extra F atom at the dangling bond of a C atom bound to three Si atoms near the interface in model 3 of SiO2 on the (0001) and (000-1) faces of 4H-SiC, 0.9 Å deep in 4H-SiC, interface 2, C-face (000-1) 4H-SiC/SiO2
functional: hybrid DFT (HSE06)
remark: one site in one model; one charge is only metastable; a lower structure may be missing; a nearby site is lower; a lower state of another sort isn't counted; this method missed its lab check
trap energy ET − EV for the 0/-1 transition, with EV of 4H-SiC: 3.47 eV